Simulation summary

According to RPBE on r²SCAN geometries, Re on Sc's site in ScAl [Pm-3m] (rich limits set by the pure elements or spontaneous vacancies, ignoring other compounds) (remark: not checked against measurements) has a solution energy of Re under Sc-rich conditions, relative to bulk Re of 1.63 eV and a solution energy of Re under Al-rich conditions, relative to bulk Re of 0.77 eV.

At the binary-encounter-Bethe (BEB) theory on Hartree-Fock orbitals with an ωB97M-V threshold level, gaseous Ti(NMe2)(OH)2 (name: (dimethylamido)dihydroxotitanium) (remark: not checked against measurements) shows a total electron-impact ionization cross section at 8 eV of 0.0880 Å², a total electron-impact ionization cross section at 10 eV of 0.366 Å² and a total electron-impact ionization cross section at 12 eV of 0.792 Å².

At the HSE06 level, missing O atom with F added, near the boundary of amorphous Al₂O₃ on amorphous SiO₂ (2.1 Å into the amorphous Al2O3 from interface 1) (remark: one site in one model; a metastable level; includes a wider rearrangement of the stack; this method missed its lab check) shows a (0/-1) charge transition level above the a-Al₂O₃ VBM of 4.18 eV.

According to HSE06 on r²SCAN geometries, an O atom (bonded to 1 In and 3 Ga; 3.66 Å from the defect) at interstitial H (charge -1; as a hydroxyl; nearest metals Ga at 2.3 Å, In at 2.4 Å, In at 2.5 Å, In at 2.7 Å and In at 2.8 Å) in non-crystalline In-Ga oxide of metal composition In:Ga = 2:1 (remark: such values missed their lab check; a learned potential made the glass; it may ionize in a larger cell; metals trap two of the electrons, and in HSE06 such forms are almost never as stable as charge +1) has a C_Q (e²qQ/h) of ¹⁷O of -1.65 MHz.

According to r²SCAN+rVV10, the band of the skeletal bend at Ti bonded to three Ir and three N (one mode per cell) at the reacting site after the step Ti(NMe2)4 → Ti(NMe2)3* + NMe2* on Ir(111) with no preadsorbed species (1.0 nm² cell) (remark: such values missed their lab check in r2SCAN+rVV10; the product may have lower forms) has a ν̃_harm of 329 cm⁻¹ and a harmonic wavenumber ν̃ of the deuterated analogue (D instead of H) of 297 cm⁻¹.

At the rev-vdW-DF2 level, an ordered monolayer of the alcohol C12H26O (R-OH → RO* + H*, R = dodecyl, H* on a surface anion) on bare MgO(100) (4.55 molecules per nm², 2 per cell) (remark: this kind of calculation missed its lab check; such changes were mostly too negative; protons moved, so the layer isn't quite the equation's product) shows a work function shift ΔΦ on coating (vacuum-level step, excluding band bending) of 0.03 eV.

According to DD-r²SCAN, tin on the yttrium site in cubic yttrium oxide [No. 206] (on the Y site with 6 O neighbours at a mean 2.28 Å, net spin 0 μB at charge -1 and 1 μB at charge -2) (remark: one charge is never the lowest (negative U); such values missed their lab check) has a Franck–Condon relaxation energy in charge state -1 after a vertical transition from charge state -2 of 1.59 eV, a Huang-Rhys parameter for charge state -1, from the relaxed geometry of charge state -2 of 56, an effective mode energy in charge state -1, one-dimensional -1/-2 configuration coordinate of 25 meV and an effective mode energy in charge state -2, one-dimensional -1/-2 configuration coordinate of 18 meV.

According to ωB97M-V/SMD//B3LYP-D4, the first intermediate in the aqueous oxidation of the Si-Si bond of Si(SiH3)3-SiH3 (a cluster model of silicon) by H2O2 with HF (3 further explicit waters, etchant at 1 mol/L, its parts already together, multistep oxidation; at this point: with the bond whole) has a Si-Si Wiberg bond order (bond to the leaving group) of 0.76, a q_IAO(central Si) of -0.28 e and a leaving Si atom charge (IAO) of 0.75 e.

According to HSE06 on r²SCAN geometries, an O atom (bonded to 2 In and 2 Zn at 1.96 to 2.10 Å) in amorphous indium gallium zinc oxide with an atomic ratio of In:Ga:Zn = 1:2:1 (defect-free, quenched sample 6) (remark: such values missed their lab check; a learned potential made the glass) has a C_Q (e²qQ/h) of ¹⁷O of -2.25 MHz.

According to r2SCAN, an O atom (bonded to 3 In and 1 Zn; 2.70 Å from the defect) at an O vacancy holding one H (charge +1; as H on metal; the missing O was bonded to 3 In; nearest metals In at 2.1 Å, In at 2.2 Å, In at 2.2 Å, In at 3.0 Å and In at 3.5 Å) in amorphous indium gallium zinc oxide with an atomic ratio of In:Ga:Zn = 4:1:1 (remark: not checked against measurements; a learned potential made the glass; without the cell's charged background, about 0.2 eV higher per unit of positive charge; with the core hole its sign may differ) has an initial-state O 1s core-level binding energy shift relative to the O average in the defect-free film of 0.77 eV and a change in the atom's initial-state O 1s binding energy on introducing the defect of 0.37 eV.

At the HSE06+D3(BJ) level, the oxygen interstitial (O_i) in the vicinity of the monolayer MoS₂/a-HfO₂ interface (0.0 Å into the monolayer MoS2 from interface 2, bonded to 1 Hf + 1 S at charge 0, bonded to 1 Hf + 1 S at charge -2) (remark: one site in one model; a metastable level; includes a wider rearrangement of the stack; not converged with the cell's size; this method missed its lab check) shows an E(0/-1) − Ev, 1L-MoS₂ of 2.03 eV, a depth of the (0/-1) trap level below the conduction band edge of monolayer MoS₂ of 0.09 eV, a (0/-1) charge transition level above the a-HfO₂ VBM of 2.94 eV, a depth of the (0/-1) defect level below the conduction band edge of amorphous HfO₂ of 2.61 eV, an E(-1/-2) − Ev, 1L-MoS₂ of 1.95 eV and a depth of the (-1/-2) trap level below the conduction band edge of monolayer MoS₂ of 0.17 eV.

At the HSE06 on r²SCAN geometries level, an O atom (bonded to 2 In and 2 Zn; 3.68 Å from the defect) at an O vacancy with one H 3.5 Å away (charge -1; as H on metal; the missing O was bonded to 1 In and 3 Zn; the metals nearest to the vacant site are Zn at 1.5 Å, Zn at 2.0 Å, Zn at 2.1 Å, In at 2.1 Å and In at 3.5 Å) in non-crystalline In-Zn oxide of metal composition In:Zn = 1:3 (remark: such values missed their lab check; a learned potential made the glass; it may ionize in a larger cell; metals trap two of the electrons, and in HSE06 such forms are almost never as stable as charge +1; the sign means little, as η is near 1) shows a C_Q (e²qQ/h) of ¹⁷O of -2.13 MHz.

According to r2SCAN, Ca on Ga's site next to Li on Ga's site in β-Ga2O3 [C2/m] (in its lowest form at each charge) (remark: the supercell may bias an open shell's anisotropy; not checked against measurements) has a dE_f/dε for biaxial strain in the (001) plane, tension positive, q = 0 of -274 meV/% and a dE_f/dε (uniaxial stress ∥ [100], tensile ε > 0, q = 0) of -87 meV/%.

According to HSE06 on r²SCAN geometries, an In atom (bonded to 5 O at 2.07 to 2.39 Å) in non-crystalline In-Zn oxide of metal composition In:Zn = 2:1 (defect-free, quenched sample 5) (remark: such values missed their lab check, which had only other elements; a learned potential made the glass) has a ¹¹⁵In nuclear quadrupole coupling constant (C_Q) of 153 MHz.

At the r²SCAN on r²SCAN+rVV10 geometries level, a surface Hf atom (bonded to 5 O and N, and to O of the adsorbate; 1.2 Å below the adsorbate-free surface's top heavy atom) beside reacted hexafluoroacetylacetone (enol) (split into C5HF6O2 (on Hf) and H (on O)) on aminated monoclinic HfO2(001), with 3.8 bridging NH2 and 3.8 bridging OH per nm² (coverage 0.95 per nm²) (remark: the surface is metastable, as it has a lower form; other products may be lower) shows a Q_Bader of Hf (ground state) of 2.65 e and a Bader charge on Hf in the core-hole state, including the charge of the hole of 2.79 e.

At the HSE06//r²SCAN+rVV10 level, an initially clean hexagonal La₂O₃(0001) slab in which 5.8 O nm⁻² have each been replaced by 2 F (1.20 nm² cell) (remark: a rebuilt layer, which a real surface needn't reach; the slab may be too thin) shows a HOMO level of the slab's upper half relative to vacuum of -6.45 eV and a lowest unoccupied state in the upper half of the slab, referenced to the vacuum level of -1.22 eV.